PBEsol predicts that trigonal Li$_3$AlGa$_2$O$_6$ (space group No. 162) has a shear modulus (Hill average) of 61.15 GPa, a Young's modulus (Hill average) of 158.8 GPa and a Poisson's ratio (Hill average) of 0.298. PET-OMAD-S (machine-learned potential) gives CaAuAs (space group P-62m) a shear modulus (Hill average) of 33.03 GPa, a Young's modulus (Hill average) of 86.92 GPa, an energy relative to the P63mc structure of 32.74 meV/atom, a Poisson's ratio (Hill average) of 0.316, a longitudinal speed of sound in a polycrystal of 3.810 km/s and a transverse speed of sound in a polycrystal of 1.977 km/s. Stillinger-Weber (force field) predicts that orthorhombic Cd$_2$HgZnSeS$_3$ (space group No. 25) has a shear modulus (Hill average) of 34.58 GPa, a Young's modulus (Hill average) of 88.49 GPa, a highest zone-centre vibration of the computed cell of 417.9 cm⁻¹, an energy of mixing from Cd2HgZnSe4 and Cd2HgZnS4 in the Pmm2 structure of 3.535 meV/atom, a Poisson's ratio (Hill average) of 0.280 and a longitudinal speed of sound in a polycrystal of 4.464 km/s. rVV10 gives AuNO2F6 (space group P2/m) a shear modulus (Hill average) of 6.32 GPa, a Young's modulus (Hill average) of 17.31 GPa and a Poisson's ratio (Hill average) of 0.370.